With r²SCAN+D3(BJ)-ATM, we obtain for the W_Ti× defect (site 2 of 2) in WTi3C4 in R-3m (simulation box of 32 atoms) a density of states within about 0.4 eV of the Fermi level of 0.297 states/eV per atom. Calculations on the (010) face of Os2P2NCl in Pc (5.6 Å thick) with HSE06@PBE yield a theoretical band gap of 0.70 eV. With r²SCAN+rVV10, we obtain for Ga3Al2InN6 in P31m a hole mass (harmonic mean over directions) of 0.528 m_e, a shear modulus (Hill average) of 107.1 GPa, a Young's modulus (Hill average) of 271.4 GPa, a highest zone-centre vibration of the computed cell of 753.9 cm⁻¹, a Poisson's ratio (Hill average) of 0.267 and a Vickers hardness (empirical estimate) of 16.17 GPa. Calculations on a two-dimensional structure of GeP with r²SCAN yield a lattice constant a of 3.620 Å, a lattice constant b of 21.22 Å, a mean distance to the nearest neighbour of 2.339 Å, a height between the outermost atoms of 4.892 Å and a mean distance from Ge to its 4 nearest neighbours of 2.373 Å. With PBE+D3(BJ), we obtain for ordered SnS1.5Se0.5 in Pm a formation energy of -0.48 eV per atom. With r²SCAN, we obtain for the (010) face of Hf2NbTi2C5 in Imm2 (6.7 Å thick) a work function of 3.81 eV. Calculations on the O_i× defect in MgZn2O3 in P2_1 (24-site supercell, all Δμ = 0 relative to the elemental phases) with SCAN (remark: doubtful: it includes the strain energy of another functional's geometry) yield a formation energy of 1.55 eV. Calculations on the (10-11) face of Mg3P2 in P-3m1 (12.5 Å thick) with LAK yield an electron affinity of 3.93 eV. Calculations on the (11-20) face of K2Pb2PSb in P3m1 (8.9 Å thick) with PBE yield a mean distance to the nearest neighbour of 2.979 Å, a distance between the film's outermost nuclei of 8.068 Å and a shortest distance between two atoms of 2.669 Å. With PBEsol, we obtain for the V_Al× defect in MoAl12 in Im-3 (simulation box of 26 atoms) a density of states within about 0.4 eV of the Fermi level of 0.421 states/eV per atom. Calculations on the (110) face of HfTiGe2Si2 in F222 (8.7 Å thick) with PBE yield a surface energy of 1.80 J/m². Calculations on Li2PdGa in F-43m with PBEsol yield a density of states within about 0.2 eV of the Fermi level of 0.358 states/eV per atom and a mean Fermi velocity of 8.609 10⁵ m/s. Calculations on BaSrCuO3 in Imm2 with SevenNet-0 (machine-learned potential) yield a volume of 16.3 Å³ per atom. With r²SCAN, we obtain for ordered Ge0.2Si0.8C in Imm2 a theoretical widest gap near the Fermi level of 1.690 eV and a theoretical gap between filled and empty levels of 1.690 eV. With PBE, we obtain for the (11-20) face of Pb5S3SeTe in R3m (4.3 Å thick) a theoretical smallest direct gap of 1.587 eV. Calculations on the (100) face of Rb2SnO2 in P2_12_12_1 (11.8 Å thick) with r²SCAN+D3(BJ) yield an ionization energy of 3.09 eV. Calculations on BN in Fm-3m with MACE-MPA-0 (machine-learned potential) yield a highest zone-centre vibration of the computed cell of 873.5 cm⁻¹. With PBEsol, we obtain for the (111) face of L12 AuPd3 in Pm-3m (4.5 Å thick) a density of states within about 0.2 eV of the Fermi level of 1.647 states/eV per atom. Calculations on the (110) surface of L10 NiZn in P4/mmm (11.5 Å film) with PBEsol (remark: doubtful: it includes the strain energy of another functional's geometry) yield a surface energy of 1.92 J/m². Calculations on the V_Te× defect (site 2 of 3) in a sheet of Bi2Sb2S3Te3 (20-site supercell, all Δμ = 0 relative to the elemental phases) with MACE-MPA-0 (machine-learned potential) yield a formation energy of 1.50 eV. With r²SCAN, we obtain for the Cl_Te defect in a sheet of HfTeS2 (25% Cl-doped) a density of states within about 0.4 eV of the Fermi level of 0.140 states/eV per atom. With r²SCAN+rVV10, we obtain for the (111) face of L12 MnPt3 in Pm-3m (11.2 Å thick) a magnetic moment of 1.19 μB per atom. With HSE06, we obtain for the (110) face of YSc2N3 in I4/mmm (6.9 Å thick) an electron affinity of 2.54 eV. With HSEsol, we obtain for the (100) surface of SnSi2Ge3 in I-4m2 (6.1 Å film, hydrogen-capped) an electron affinity of 3.28 eV.